First-principles data

CuGa2Sc2 in P4/mbm, tetragonal, Ga_Sc^0 defect, 30-atom supercell, elemental reference states by PET-MAD-S 1.6 (machine-learned potential) => energy of formation 1.5 eV
layered antiperovskite Br3Li7O2, Vac_Br^0 defect (12-fold site), 24-atom simulation cell by DFT (PBEsol) => net spin magnetic moment per cell 1 μB, highest spin magnetic moment among all atomic sites 0.024 μB
Co3Ni2Pd in P-6m2, hexagonal by DFT (r2SCAN) => a 2.545 angstrom, c lattice constant 12.29 angstrom
Cd2GaNaO4 in I-42m, tetragonal, Vac_Na^0 defect, 40-atom simulation cell by DFT (r2SCAN) => avg. 1NN radial relaxation around the defect (+ outward, − inward) 0.176 angstrom, largest displacement magnitude among host-lattice atoms 0.177 angstrom
CoMnNi2 in I4/mmm, tetragonal by PET-OMat-S (machine-learned potential) => bulk modulus K 154 GPa
AgAu7Ga2Sb2 in I4/mmm, tetragonal by DFT (PBEsol) => DOS within ~0.4 eV of EF 0.383 states/eV per atom
ordered Hg0.6Zn0.4Se0.2Te0.8 in Imm2, orthorhombic, (010) slab, thickness t = 8.9 Å by DFT-LDA => conduction band minimum below the vacuum level 4.3 eV
K2AgCoH6 in P-3m1 by HLE17 => electron effective mass 0.97 m_e